Computed values

AM05 run on BiSeCl [Pnma], (001) face, 15.0 Å slab (remark: doubtful: it includes the strain energy of another functional's geometry) finished: surface energy γ = 0.09 J m-2
DFT (PBE) run on orthorhombic SrZrO₃ [Pnma], (001) face, 5.8 Å slab (remark: doubtful: it includes the strain energy of another functional's geometry) finished: surface energy γ = 1.10 J m-2
PET-OMAD-S (machine-learned potential) run on HfFeSe [F-43m], (110) surface, 10.1 Å film finished: surface energy γ = 1.33 J m-2
DFT (PBE) run on MoCoNiSi₃ [R3m], (112̄0) face, 7.5 Å slab (remark: doubtful: it includes the strain energy of another functional's geometry) finished: surface energy γ = 1.83 J m-2
PBE+D4 run on KNaTe [Pnma], (001) surface, 9.4 Å film (remark: doubtful: it includes the strain energy of another functional's geometry) finished: surface energy γ = 0.33 J m-2
DFT (PBEsol) run on Al3Zn [Pm-3m], (111) surface, 13.9 Å film (remark: doubtful: it includes the strain energy of another functional's geometry) finished: surface energy γ = 0.92 J m-2
SevenNet-0 (machine-learned potential) run on α-CdSO₄, (100) face, 16.3 Å slab finished: surface energy γ = 0.30 J m-2
DFT (LDA) run on Zr3CN2 [Immm], (010) surface, 9.3 Å film finished: surface energy γ = 1.86 J m-2